At the vdW-DF2 level, HfCp(NMe2)3 adsorbed on bare NiSi(010), in the setting Pnma, whose b is the shortest axis (intact molecule, surface coverage 0.44 nm^-2) (remark: the thin slab distorts; the surface is metastable, as it has a lower form) shows a shortest adsorbate–surface N–Si distance of 2.05 angstrom.

According to scalar-relativistic Hartree-Fock, an isolated neutral Cs–Bi atom pair (lowest-energy state found, with respect to the isolated atoms) (remark: not checked against measurements) has an interaction energy ΔE_int at 0.4 Å of 9553.9 eV, an interaction energy ΔE_int at 0.45 Å of 6745.1 eV, an interaction energy ΔE_int at 0.5 Å of 4925.1 eV, an interaction energy ΔE_int at 0.6 Å of 2764.7 eV, an interaction energy ΔE_int at 0.7 Å of 1628.9 eV and an interaction energy ΔE_int at 0.8 Å of 1011.7 eV.

At the r²SCAN+rVV10 level, the ligand transfer F* + BCl3 → Cl* + BFCl2, which hands Cl to a top Zr atom (originally bonded to 5 F and 3 O; already with 2 Cl in place of as many F) on F-covered monoclinic ZrO2(-111), 18.0 F atoms/nm² (surface unit cell of 1.33 nm²) (remark: not checked against measurements; a surface atom is also pulled from its site; the starting surface has a lower form; the surface is metastable, as it has a lower form) shows an energy of reaction between the separated reactants and the separated products of 0.16 eV, an E(adsorbed products) − E(separated reactants) of -0.29 eV and a desorption energy of the product molecule of 0.45 eV.

At the ωB97X-D3(BJ) level, gaseous ZnH(SiMe3)⁻ (doublet, anion of: hydrido(trimethylsilyl)zinc) (remark: the ion is at best metastable) shows a net Hirshfeld charge on the Zn atom of -0.20 e, a q_Hirshfeld(terminal H on central Zn) of -0.26 e, a Hirshfeld charge on the trimethylsilyl ligand of -0.54 e, an integrated spin density on the Zn atom (Hirshfeld partitioning) of 0.67, a Hirshfeld spin population on the terminal H atom bonded to the central Zn of 0.05 and a Hirshfeld spin population on the trimethylsilyl ligand of 0.28.

At the harmonic transition-state theory on rev-vdW-DF2 level, the surface step CHNC(CH3)NC* + O* → CNC(CH3)NC* + OH* on the (10-15) face of ruthenium (remark: this method missed its lab check on barriers) shows a log10(kf/s⁻¹) at 200 °C, per site at unit coverages of -1.6, a log10(kf/s⁻¹) at 300 °C, per site at unit coverages of 1.2, a log10(kf/s⁻¹) at 400 °C, per site at unit coverages of 3.1 and a log10(k_rev/s⁻¹) at 300 °C, per site at unit coverages of -0.5.

At the HSE level, a Cu interstitial defect (Cu_i) in HZO (HfZrO4) (#65) (remark: this charge state isn't settled) shows a dNN(Cu–O) at q = +3 of 1.79 angstrom, a dNN(Cu–O) at q = +2 of 1.85 angstrom, a dNN(Cu–O) at q = +1 of 1.99 angstrom and a dNN(Cu–O) at q = 0 of 1.99 angstrom.

According to HSE, a Ta interstitial defect (Ta_i) in diamond-cubic germanium (#227) (remark: an unsure finite-size correction; a lower state may be missing; spin-orbit coupling matters here, and is left out; less sure for a partly filled d or f shell; this method missed its lab check) has a charge-state transition level (+/0) referenced to the VBM of 0.57 eV and a charge-state transition level (+/0) under the CBM of 0.19 eV.

At the LAK on r²SCAN+rVV10 geometries level, 2H-WS2 (P63/mmc) substitutionally doped with vanadium to 3.7×10²⁰ cm⁻³ (2% of the tungsten sites) (layered bulk, neutral dopants in a periodic supercell, undoped r2SCAN+rVV10 lattice parameters, without SOC) (remark: not checked against measurements) shows a doping-induced valence band edge shift (aligned at the host cores) of 0.056 eV, an unfolded spectral weight of the valence band maximum of 97 %, a V-projected weight of the valence-band edge of 4.8 %, a shift of the conduction band minimum on doping, referenced to the host atomic cores of 0.021 eV, a fraction of spectral weight preserved at the conduction band edge of 99 % and a proportion of the CBM wavefunction residing on V of 2.1 %.

According to a collision-limit estimate on PBE0-D3(BJ) with Lindemann falloff, the gas-phase reaction CuCl → Cu + Cl (remark: not checked against measurements) has a log10 of the upper limit to the rate constant in s⁻¹ at 300 °C in 100 Pa of N2 of -25.5.

According to r²SCAN, the 28 Zn atoms in amorphous In-Ga-Zn-O (In:Ga:Zn = 2:1:2) (defect-free, melt-quenched sample 2) (remark: such values missed their lab check; a learned potential made the glass) has an overall mean magnitude of the ⁶⁷Zn NMR quadrupolar coupling C_Q of 21.5 MHz, a site-averaged magnitude of the ⁶⁷Zn NMR quadrupolar coupling C_Q (22 sites with 4 O in the first coordination shell) of 22.9 MHz and a site-averaged magnitude of the ⁶⁷Zn NMR quadrupolar coupling C_Q (6 sites with 5 O in the first coordination shell) of 16.0 MHz.

At the RPBE//rev-vdW-DF2 level, SiHCl* → SiH* + Cl* on Rh(211) (remark: no saddle, as the path falls straight to the products) shows a top of the proposed energy profile, referenced to the adsorbed reactant of 0.04 eV.

According to r²SCAN ΔSCF, the O atom (of those within 4 Å) whose 1s level changes most at an O vacancy holding one H (charge +1) in amorphous In-Ga-Zn-O (In:Ga:Zn = 5:1:3) (remark: not checked against measurements; a learned potential made the glass; without the cell's charged background, about 0.2 eV higher per unit of positive charge; some sites aren't minima in HSE06; some sites include a lasting rearrangement of the glass) has a site-averaged O 1s CLS (12 sites, site BE minus mean O BE in the defect-free film) of 0.09 eV, an O 1s core-level binding energy shift relative to the O average in the defect-free film (minimum over 12 sites) of -0.70 eV, an O 1s core-level binding energy shift relative to the O average in the defect-free film (maximum over 12 sites) of 0.58 eV, an O 1s XPS binding-energy shift from the element's average in the defect-free film (mean over the 3 sites with a bonding environment of 2 In, 1 Ga and 1 Zn) of 0.36 eV and a site-averaged oxygen 1s core-electron binding energy shift (ΔCEBE) for the 3 sites bonded to 3 indium and 1 zinc atoms, relative to the oxygen mean in the defect-free film of 0.07 eV.

According to CCSD(T)//ωB97X-D3(BJ), the gas-phase dissociation ZnEt(NH2) → Zn(NH2) + C2H5 (remark: not checked against measurements) has a bond dissociation energy (BDE) at 0 K of 3.14 eV.

At the RPBE//r²SCAN+rVV10 level, the reaction SiMe3* → SiMe2* + Me* (further dissociation; following SiMe3(NMe2) → SiMe3* + NMe2*; the grafted Si is bonded to three Mo of the surface) on clean molybdenum (110) surface (surface cell area 1.12 nm²) (remark: not checked against measurements) shows an Ea of 0.60 eV and a reverse reaction barrier of 0.42 eV.

At the r²SCAN on r²SCAN+rVV10 geometries level, a freestanding anatase-phase (I41/amd) TiO2 nanosheet with (112) faces and 6 cation layers (29 Å² surface cell, 1 HF added to each of the top and bottom faces) (remark: not checked against measurements) shows a surface energy σ (mean of both faces, relative to the crystal and free HF at 0 K) of 0.10 J/m^2 and an adsorption energy per HF relative to the bare film (negative if favorable) of -1.616 eV.

At the PBE0-D3(BJ) level, gaseous TaPhF4 shows a permanent electric dipole moment of 3.02 D, a HOMO level of -7.92 eV, a calculated HOMO–LUMO gap of 5.63 eV, an E_ZPE of 262.1 kJ/mol, a S° at T = 298 K of 441 J/(mol K) and a harmonic wavenumber of the most intense infrared absorption of 647 cm^-1.

At the r²SCAN+rVV10//rev-vdW-DF2 level, CH2NH2(ads) → CHNH2(ads) + H(ads) on IrAl(110) with mixed Al/Ir termination (remark: not checked against measurements) shows an energy change of the surface reaction, each species adsorbed on its own of -0.38 eV.

According to PBE0-D3(BJ), gaseous Sc(Me-amd)3 (Me-amd: N,N'-dimethylacetamidinate) has a r_min(Sc–N) from the Sc center to the ligand of 2.188 angstrom, a maximum Sc-N bond length (center to ligand) of 2.191 angstrom, an IAO partial charge of the central Sc atom of 1.37 e and a Bader charge on the central Sc of 2.11 e.

At the transition-state theory on ωB97M(2)//PBE0-D3(BJ) level, the gas-phase reaction Ga(OMe)3 → GaH(OMe)2 + HCHO (remark: not checked against measurements) shows a log10 k∞ (s⁻¹) at 200 °C of -6.5, a log10 k∞ (s⁻¹) at 300 °C of -3.0 and a log10 k∞ (s⁻¹) at 400 °C of -0.5.

According to optB88-vdW//rev-vdW-DF2, Ti(CH3)2Cp2 adsorbed on Si-terminated C54-TiSi2(111) precovered with 8.8 Si per nm² (1.82 nm² surface supercell) (remark: the same calculation in rev-vdW-DF2 missed its lab check on clean surfaces; a pose with a barely broken bond is lower; an adsorbed state may be short-lived; the search may have missed a lower arrangement of the layer) has an adsorption energy E_ads (negative = bound) of -0.83 eV and a change in adsorbate binding energy from the clean surface (positive = weakened, negative = strengthened) of -0.03 eV.

At the HSE06 (partly with r²SCAN force constants) + T-matrix and Boltzmann transport level, substitutional Ir (IrSi) in silicon-I (charge state q = 0, spin S = 1/2, defect density 1×10²⁰ cm⁻³) (remark: the same calculation in r2SCAN missed its lab check; leaves out scattering by the defect's spin or reorientation; rough, as its electronic state depends on the k-points) shows a ⟨τph-def⁻¹⟩ at 1 THz (mass difference only) of 1.2 ns⁻¹, a ⟨τph-def⁻¹⟩ at 1.5 THz (mass difference only) of 11 ns⁻¹, a ⟨τph-def⁻¹⟩ at 2 THz (mass difference only) of 120 ns⁻¹, a ⟨τph-def⁻¹⟩ at 3 THz (mass difference only) of 160 ns⁻¹, a ⟨τph-def⁻¹⟩ at 4 THz (mass difference only) of 76 ns⁻¹ and a ⟨τph-def⁻¹⟩ at 6 THz (mass difference only) of 73 ns⁻¹.

According to r²SCAN-D4/SMD//B3LYP-D4, the reaction HF + Si(OH)4 → H2O + SiF(OH)3 in aqueous solution (solutes in molecular (undissociated) form, 1 M in pure water, implicit solvation only) (remark: checked against only a few measurements; the continuum hydrates HF too weakly) has a free-energy change ΔG from reactants to products at 25 °C of -36.2 kJ/mol.

At the ωB97X-D3(BJ) level, gaseous TiCp(OMe)2⁻ (singlet, anion of: (cyclopentadienyl)dimethoxotitanium) (remark: a ground state's spin is unsure; more diffuse functions might bind the anion more; the ion is at best metastable) shows an angle O-Ti-O of 113 degrees.

At the ωB97M-V//ωB97X-D3(BJ) level, the gas-phase dissociation BH(OiPr) → B(OiPr) + H (remark: not checked against measurements) shows a bond dissociation energy (BDE) at 0 K of 2.23 eV.

According to PBE0-D3(BJ)//ωB97X-D3(BJ), gaseous LuBr (name: lutetium monobromide) (remark: not checked against measurements; includes a large, rough spin-orbit shift; more diffuse functions might bind the anion more) has an adiabatic electron affinity EA_ad of 0.50 eV and a vertical detachment energy of the anion of 0.51 eV.

At the rev-vdW-DF2//r²SCAN+rVV10 level, the reaction Sc* + 3 F* + 3 HCl(g) → Sc vacancy + ScCl3(g) + 3 HF(g) at a top Sc atom (originally bonded to 6 F) on ScF3(100) (6-fold coordinated site) (surface unit cell of 1.62 nm²) (remark: r2SCAN+rVV10 missed its lab check on which materials etch; includes a rearrangement of the surface; the vacancy's form may be peculiar to r2SCAN+rVV10) shows a net reaction energy per atom removed of 4.87 eV.

At the GGA-PBEsol level, a Mg dopant on an In site (MgIn) in zinc-blende indium(III) arsenide (#216) (charge state -1) (remark: the host's gap nearly or wholly closes in this functional) shows a Mg self-force constant (same in all directions) of 5.8 eV/Å².

At the ωB97M-V//r²SCAN+rVV10 level, the reaction RuCpEt(CO)2 → Ru(C5H5)Et(CO)* + CO (RuCpEt(CO)2 = dicarbonyl(cyclopentadienyl)(ethyl)ruthenium) on methylated a-SiO2 slab modeling SiOCH, bearing 2.8 Si-CH3 groups and 1.4 OH groups per nm² (1.45 nm² surface unit cell) (remark: r2SCAN+rVV10 missed its lab check on barriers; one patch of a glass that a learned potential made; the slab may have a lower form) shows an activation barrier from the adsorbed state of 2.17 eV and a transition-state energy relative to the separated reactants of 1.39 eV.

According to r²SCAN, Cu on Si's site in MoSi2 (I4/mmm) has a relaxation volume in a 225-site supercell of 1.0 Å³, a distance from the point-defect atom to the closest silicon atom of 2.50 angstrom and a Bader charge on the Cu point-defect atom of -0.18 e.

According to PBE0-D3(BJ)//ωB97X-D3(BJ), the gas-phase dissociative electron attachment e⁻ + AlH(NEtMe2) → Al(NEtMe2) + H⁻ (remark: not checked against measurements) has a thermochemical threshold Eth(0 K) of 2.33 eV.

At the PBE0-D3(BJ) level, the gas-phase reaction Ge(NHMe)4 → Ge(NHMe)3 + NHMe shows a R(Ge-N_LG) in the reactant, LG = leaving group of 1.825 angstrom, a total Wiberg-Mayer bond order to the dissociating ligand of 0.85, a relaxed force constant of the cleaved bond, before cleavage of 327 N/m, a q_Bader(LG), reactant (LG = leaving group) of -0.55 e and an electronic dissociation energy to frozen fragments of 353 kJ/mol.

At the ωB97M-V/SMD//B3LYP-D4 with no outer waters level, [Hf(O2)(OH)3(H2O)2]− in water (distorted pentagonal bipyramidal, singlet, ligand bound by 2 O; ligand, in any protonation state: peroxide) shows a HOMO energy of -8.521 eV, an E(LUMO) (may correspond to a diffuse state) of 0.738 eV, an implicit-solvent free energy of solvation of -446.9 kJ/mol and a total dipole moment (COM origin) of 15.32 D.